Calculated properties

- GaAl4AsSb4 (Imm2), (100) surface, 4.3 Å film: DFT (r2SCAN) surface energy γ 0.53 J/m2
- C40 titanium disilicide: SOGGA electronic density of states near the Fermi level (within about 0.4 eV) 0.428 states/eV per atom
- Sc2Pt9Zn (P4/mmm, #123), neutral scandium vacancy, 24-atom cell: DFT (r2SCAN) electronic density of states near the Fermi level (within about 0.4 eV) 0.762 states/eV per atom
- MgRuCoGe(110) slab (F-43m, #216), 14.6 Å film: hybrid DFT (HSE06) (remark: doubtful: it includes the strain energy of another functional's geometry) surface energy γ 1.87 J/m2
- stibnite diantimony trisulfide, vanadium dopant on an antimony site (3-fold site), 1 in 16: r2SCAN+rVV10 total magnetic moment per cell 2 μB, maximum local spin moment 1.863 μB
- ordered Si0.5Sn0.5 (Fmmm, #69), neutral interstitial hydrogen, 32-atom cell, Sn-rich: DFT (r2SCAN) E_f 0.64 eV
- HfPtPdCu(100) slab (I-4m2, #119), 7.9 Å film: SOGGA (remark: doubtful: it includes the strain energy of another functional's geometry) surface energy γ 2.49 J/m2
- V2AlN (R-3m), (11-20) surface, 5.7 Å film: DFT-PBEsol surface energy γ 2.44 J/m2
- AlNbO4 (P2/c): DFT (r2SCAN) (remark: doubtful) harmonic average of the effective mass of holes over crystal directions 2.022 m0
- BaSr3S2H4 (Cm): SOGGA11-X (remark: doubtful: it includes the strain energy of another functional's geometry) alloy formation enthalpy from the P-3m1 parent compounds Ba2SH2 and Sr2SH2 12.89 meV/atom
- Sc4ZrCu5(101) slab (P4/mmm, #123), 12.6 Å film: hybrid DFT (HSE06) (remark: doubtful: it includes the strain energy of another functional's geometry) surface energy γ 1.68 J/m2
- HfTi3C2N2(110) slab (P4mm, #99), 10.9 Å film: vdW-DF-C09 (remark: doubtful: it includes the strain energy of another functional's geometry) surface energy γ 1.83 J/m2